First-principles data

Crystal	Space group	Case	Functional	Remark	Result
Ba₂Ca₂PBiO	I4mm	potassium dopant on a barium site (KBa) (6-fold site), on 1 of 10 sublattice sites	PET-OMAD-S (machine-learned potential)	-	substitution energy E_sub 1.4 eV
CuTa₂O₆	P1̄	(001) facet, 11.9 Å thick film	rMS-RPBEl	not the ground state	magnetic moment 0.1 μB per atom
La₂NiSb	Pnma	(010) facet, 4.5 Å thick film	GGA-PBEsol	-	vacuum work function 2.9 eV
LaRhPdGa₂	I4̄m2	-	HSE06 hybrid DFT	-	near-Fermi-level density of states (DOS, window half-width ≈ 0.4 eV) 0.462 states/eV per atom
MgGaAlO₄	Imma	-	DFT-LDA	-	heat of formation -2.8 eV/atom
Mg₄Hg₆Te₅S₃Se₂	C2	-	r2SCAN meta-GGA	-	hole conductivity effective mass (directional harmonic mean) 0.196 m₀; energy relative to the composition-weighted average of Mg₂Hg₃S₄Se and Mg₂Hg₃Te₄Se in their I4̄m2 forms 33.16 meV/atom
stannite Cu₂HgSnTe₄	-	bismuth dopant on a tin site (BiSn), on 1 of 4 sublattice sites	GAM	-	substitution energy E_sub 0.6 eV
Ta₃Mo₂Rh	Cmmm	(010) facet, 6.7 Å thick film	GGA-PBEsol	-	surface energy per unit area 3.4 J/m^2
4H-ZnS	-	tin dopant on a sulfur site (SnS) (site 1 of 2), on 1 of 16 sublattice sites	DFT-LDA	doubtful: it includes the strain energy of another functional's geometry	substitution energy E_sub 4.7 eV
TiPtSi	Pnma	manganese dopant on a platinum site (MnPt), on 1 of 8 sublattice sites	r2SCANh	-	net spin magnetization integrated over the cell 3 μB; max. atomic spin moment ms 3.431 μB
HfZr3C2N2	C2/m	-	HISS	-	calculated band-gap energy 0.0 eV
IrPtSn₄	P4/mmm	(101) facet, 7.4 Å thick film	r2SCAN meta-GGA	-	near-Fermi-level density of states (DOS, window half-width ≈ 0.2 eV) 0.350 states/eV per atom
SnSi₈C	Cm	(010) facet, 7.4 Å thick film	DFT-LDA	doubtful: it includes the strain energy of another functional's geometry	surface energy per unit area 1.3 J/m^2
TlF₃	Pnma	(010) facet, 10.6 Å thick film	GGA-PBEsol	-	surface energy per unit area 0.2 J/m^2
IrRh2Al8	P1	neutral Al vacancy (site 6 of 8), 33-atom cell, from the pure elements	GGA-PBEsol	-	energy of formation 1.4 eV
SnBiSe₃	P2₁/m	-	MS1	-	near-Fermi-level density of states (DOS, window half-width ≈ 0.2 eV) 0.377 states/eV per atom